Simulation summary

[r²SCAN] amorphous Al₂O₃–crystalline NbYC₂ interface, with 4.5 O/nm² at the interface (remark: a learned potential made the glass): vacuum work function of the separated metal slab = 4.102 eV
[r2SCAN with HSE06 band edges] Zr₂Ga/AlN(0001) Schottky contact (remark: this method failed its lab check): Schottky barrier height for electrons = 2.48 eV, Schottky barrier height for holes = 3.12 eV
[r2SCAN+rVV10 with HSE06 band edges] Fdd2 Ba3P4(100) on Pa-3 ZnSe2(100): VBM of Ba₃P₄ relative to ZnSe₂ = 0.14 eV, CBM of Ba₃P₄ relative to ZnSe₂ = -0.45 eV
[r2SCAN with HSE06 band edges] amorphous ZrO₂–crystalline Ti₃WN₄ interface, with 7 O/nm² at the interface (remark: a learned potential made the glass; doubtful): Schottky barrier height for holes = 2.875 eV